Q: What does r2SCAN+U+rVV10 give for FrTi$_2$Cl$_7$ (P2$_1$/m, #11)?
A: The formation energy is -2.02 eV per atom.

Task: estimate the r2SCAN result for ZrTi$_2$Cu (Immm, #71).
Answer: formation energy 0.01 eV per atom

Task: estimate the r2SCAN result for Ta$_3$Pt$_5$ (P4/mmm, #123).
Answer: formation energy -0.72 eV per atom

Task: estimate the r2SCAN result for ErNi2Si2 (I4/mmm).
Answer: formation energy -0.88 eV per atom

Task: estimate the r2SCAN+rVV10 result for Cs$_3$Re$_3$S$_4$I$_4$ (Fm$\bar{3}$m, #225).
Answer: formation energy -1.14 eV per atom

Q: What does r2SCAN+rVV10 give for Ba$_3$ScBi$_3$ (Cmce, #64)?
A: The formation energy is -1.10 eV per atom.

Q: What does r2SCAN give for Sr$_2$PtGa$_{10}$ (I4/mmm, #139)?
A: The formation energy is -0.53 eV per atom.

Task: estimate the r2SCAN result for AcSbO$_4$ (P2$_1$/c, #14).
Answer: formation energy -2.60 eV per atom

Q: What does r2SCAN+rVV10 give for Ta$_4$MoSe$_{10}$ (R3m, #160)?
A: The formation energy is -0.89 eV per atom.

Q: What does r2SCAN give for Hf6FeBi2 (P-62m)?
A: The formation energy is -0.20 eV per atom.

Q: What does r2SCAN give for La$_2$Mg$_3$Zn$_3$ (R3m, #160)?
A: The formation energy is -0.28 eV per atom.

Task: estimate the r2SCAN+rVV10 result for KAgTeBr$_6$ (P312, #149).
Answer: formation energy -0.74 eV per atom

Task: estimate the r2SCAN result for AgPaSiO5 (C2/c).
Answer: formation energy -2.81 eV per atom

Q: What does r2SCAN give for Ni$_2$Bi$_3$Te (C2/m, #12)?
A: The formation energy is 0.00 eV per atom.

Task: estimate the r2SCAN result for Hf$_2$TiNi$_4$Si$_4$ (Immm, #71).
Answer: formation energy -0.83 eV per atom

Task: estimate the r2SCAN result for Tb$_2$Ni$_2$Sn (P4/mbm, #127).
Answer: formation energy -0.60 eV per atom

Task: estimate the r2SCAN+rVV10 result for C$_{12}$H$_8$CuN$_2$O$_4$ (C2/c, #15).
Answer: formation energy -0.28 eV per atom

Q: What does r2SCAN give for Sc$_3$Hf$_4$ZrN$_8$ (R$\bar{3}$m, #166)?
A: The formation energy is -2.06 eV per atom.

Q: What does r2SCAN+rVV10 give for Rb3SbSe4 (I-43m)?
A: The formation energy is -1.02 eV per atom.

Task: estimate the r2SCAN result for Er3Os (Pnma).
Answer: formation energy -0.34 eV per atom

Q: What does r2SCAN give for Na$_2$CrV$_2$Se$_6$ (C2/m, #12)?
A: The formation energy is -1.04 eV per atom.

Q: What does r2SCAN give for Ta2VMo (P4/mmm)?
A: The formation energy is -0.11 eV per atom.

Q: What does r2SCAN give for La4RuIn12 (Im-3m)?
A: The formation energy is -0.57 eV per atom.

Task: estimate the r2SCAN result for Hf$_2$Co$_6$B (Fm$\bar{3}$m, #225).
Answer: formation energy -0.29 eV per atom